- Pt3Pd2, (110) film, about 8 Å thick ({100} on the underlying cubic axes), with Cu for the outermost Pd: HISS calculated bandgap 0.00 eV